Calculated properties

Fe6CoPt (space group P4/mmm), -3% uniaxial strain along [110] by EAM (force field) → V/N 11 Å3/atom
FeAl2F9 (space group P-3m1) by PBE+U → lattice parameter a 5.264 angstrom, cell length c 6.473 angstrom
orthorhombic LaO6Pb2Ta (space group #38) by SevenNet-0 (machine-learned potential) (remark: without LO-TO splitting) → highest optical phonon frequency at Γ 790 1/cm
orthorhombic H2NbSc (space group #47), +2.4% uniaxial strain parallel to [100] by r2SCAN → electronic density of states near the Fermi level (within about 0.2 eV) 0.400 states/eV per atom, average electron speed at the Fermi level 3.377 10⁵ m/s, strain energy 4.375 meV/atom, longitudinal stress in uniaxial tension (+) or compression (−) 4.976 GPa
MoWN2 (space group P3m1) by PET-OMAD-S (machine-learned potential) → V/N 10 Å3/atom
cubic Cl6InK3 (space group #225), at p = 1.5 GPa by LDA → calculated minimum vertical band gap 3.809 eV
Hg3S2Te (space group C2) by GW (G0W0 from PBE) → calculated bandgap 1.2 eV
hexagonal Ga2O6PbZn (space group #187) by SevenNet-l3i5 (machine-learned potential) → V/N 12 Å3/atom